Formula, Symmetry, Theory, Remark, Energy relative to the composition-weighted average of MoTe2 and WTe2 in their P21/m forms [meV per atom]
molybdenum tungsten telluride (MoW3Te8), Pm, rev-vdW-DF2, doubtful: it includes the strain energy of another functional's geometry, 0.186
molybdenum tungsten telluride (Mo3WTe8), Pm, HSE06+D3(BJ), doubtful: the cell's symmetry or starting geometry may have kept it from a lower structure, -0.141